DFT results

zinc blende silicon carbide, Au on the Si site (Au_Si), 3C polytype, charge +2, spin 1/2, about C3v symmetry, nucleus: Si with 4 C at 1.87 to 1.88 Å, 5.03 Å from the atom with the most spin, mean of 3 alike | HSE06 (remark: the isotropic part lacks core polarization) | isotropic ²⁹Si hyperfine coupling a -2.67 MHz | axial ²⁹Si hyperfine coupling b (A∥ = a + 2b) -1.29 MHz
α-cristobalite SiO2(101) with 4.9 single silanols per nm², reaction O-WCl4* + N2H4 → O-WCl3(NHNH2)* + HCl (co-reactant's ligand exchange; following O-H* + WCl5 → O-WCl4* + HCl; the grafted W is bonded to one O and one OH of the surface), 1.63 nm² cell | r2SCAN+rVV10 (remark: this method missed its lab check on barriers; other bonds change too; the saddle may be that of another motion) | reverse barrier (from the adsorbed products) 0.27 eV | overall barrier (largest rise from any state to a later one, desorption included) 1.83 eV
In on Hf's site near the interface of amorphous HfO2 on amorphous InGa3Zn2O8, 1.8 Å into the amorphous HfO2 from interface 1, at a site bonded to 6 O, Fermi level at the VBM of amorphous InGa3Zn2O8, against tetragonal In and hcp Hf | HISS (remark: one site in one model; a hybrid's energy for a metal is a doubtful reference; not checked against measurements) | formation energy (charge +1) 5.36 eV | formation energy (charge 0) 7.95 eV | formation energy (charge -1) 9.98 eV
ferroelectric t-PbZr0.5Ti0.5O3(001) (P4mm) between (001)-oriented chromium plates with no voltage across them, 17 cation planes thick, ending in (Zr,Ti)O2, ordered alloy, bcc Cr strained to fit the film, abrupt single-domain model | LDA on r2SCAN+rVV10 geometries (remark: not checked against measurements; carriers spilled into the film in r2SCAN+rVV10, so barriers and fields reflect a pinned band edge, not the interface) | out-of-plane electric field in the film (negative if it opposes the polarization) -1.6 MV/cm